Computed values

According to rev-vdW-DF2, an adlayer of dmap on Ni/Si-terminated NiSi(111) (1.16 nm² cell, dmap: 1-dimethylamino-2-propoxide) (remark: not checked against measurements) has a mean formation energy per adsorbate (0.9 per nm², against CH4(g), H2O(g), NH3(g) and H2(g)) of 2.39 eV, a mean formation energy per adsorbate (1.7 per nm², against CH4(g), H2O(g), NH3(g) and H2(g)) of 2.53 eV, a mean formation energy per adsorbate (2.6 per nm², against CH4(g), H2O(g), NH3(g) and H2(g)) of 2.72 eV, a mean formation energy per adsorbate (3.5 per nm², against CH4(g), H2O(g), NH3(g) and H2(g)) of 3.04 eV and a mean formation energy per adsorbate (4.3 per nm², against CH4(g), H2O(g), NH3(g) and H2(g)) of 3.46 eV. At the optB88-vdW//rev-vdW-DF2 level, tetragonal MoSi2(112) slab with Si termination and a CH3O adsorbate layer (1.24 nm² cell) (remark: not checked against measurements; the surface itself rearranges; at best metastable in rev-vdW-DF2; may be far too high, as forms that rebuild the surface were set aside) shows a mean formation energy per adsorbate (12.1 per nm², against CH4(g), H2O(g) and H2(g)) of 0.55 eV. At the r²SCAN+rVV10//rev-vdW-DF2 level, an adlayer of acac on Al/Co-terminated CoAl(110) (0.91 nm² cell, acac: acetylacetonate) (remark: not checked against measurements; a forced packing, past saturation; the energy of spin polarization is rev-vdW-DF2's; the slab's lower magnetic state isn't used) shows a mean formation energy per adsorbate (4.4 per nm², against CH4(g), H2O(g) and H2(g)) of 5.06 eV. According to r²SCAN+rVV10//rev-vdW-DF2, an adlayer of NH on Al-terminated θ-CuAl2(001) (1.46 nm² cell) (remark: not checked against measurements; the surface itself rearranges; at best metastable in rev-vdW-DF2; lies above a mixture of thinner and denser layers in rev-vdW-DF2) has a mean formation energy per adsorbate (12.3 per nm², against NH3(g) and H2(g)) of -1.03 eV. According to RPBE//rev-vdW-DF2, an adlayer of atomic B on Pt(111) (1.29 nm² cell) has a mean formation energy per adsorbate (0.8 per nm², against BH3(g) and H2(g)) of -1.77 eV and a mean formation energy per adsorbate (2.3 per nm², against BH3(g) and H2(g)) of -1.77 eV. According to optB88-vdW//rev-vdW-DF2, O/Mo5Si3(110) adlayer system with atomic O on the Si termination (1.01 nm² cell) (remark: not checked against measurements) has a mean formation energy per adsorbate (1.0 per nm², against O2(g)) of -3.66 eV, a mean formation energy per adsorbate (4.0 per nm², against O2(g)) of -3.60 eV, a mean formation energy per adsorbate (6.0 per nm², against O2(g)) of -3.64 eV, a mean formation energy per adsorbate (8.0 per nm², against O2(g)) of -3.60 eV and a mean formation energy per adsorbate (9.9 per nm², against O2(g)) of -3.56 eV. At the RPBE//rev-vdW-DF2 level, SiF/Mo(111) (1.2 nm² cell) shows a mean formation energy per adsorbate (12.5 per nm², against HF(g), SiH4(g) and H2(g)) of -1.81 eV. According to optB88-vdW//rev-vdW-DF2, an adlayer of atomic N on Mo/N-terminated β-Mo2N(001) (1.08 nm² cell) (remark: not checked against measurements) has a mean formation energy per adsorbate (16.7 per nm², against N2(g)) of -0.35 eV. At the rev-vdW-DF2 level, an adlayer of ZrCp on Si-terminated ZrSi2(021) (axes c < a < b) (1.53 nm² cell) (remark: not checked against measurements; lies above a mixture of thinner and denser layers in rev-vdW-DF2) shows a mean formation energy per adsorbate (4.6 per nm², against Zr(s), CH4(g) and H2(g)) of 3.92 eV. According to r²SCAN+rVV10//rev-vdW-DF2, B-covered W(110) surface (atomic B adlayer) (1.14 nm² cell) (remark: lies above a mixture of thinner and denser layers in rev-vdW-DF2) has a mean formation energy per adsorbate (2.6 per nm², against BH3(g) and H2(g)) of -1.58 eV, a mean formation energy per adsorbate (10.5 per nm², against BH3(g) and H2(g)) of -1.58 eV, a mean formation energy per adsorbate (14.1 per nm², against BH3(g) and H2(g)) of -1.52 eV and a mean formation energy per adsorbate (22.0 per nm², against BH3(g) and H2(g)) of -1.46 eV. At the optB88-vdW//rev-vdW-DF2 level, an adlayer of NH on Ni(111) (0.85 nm² cell) (remark: not checked against measurements; the surface itself rearranges; at best metastable in rev-vdW-DF2) shows a mean formation energy per adsorbate (15.3 per nm², against NH3(g) and H2(g)) of 0.80 eV. At the rev-vdW-DF2 level, an adlayer of atomic H on Rh(111) (1.01 nm² cell) shows a mean formation energy per adsorbate (13.9 per nm², against H2(g)) of -0.50 eV, a mean formation energy per adsorbate (15.9 per nm², against H2(g)) of -0.49 eV, a mean formation energy per adsorbate (19.9 per nm², against H2(g)) of -0.35 eV and a mean formation energy per adsorbate (23.8 per nm², against H2(g)) of -0.27 eV.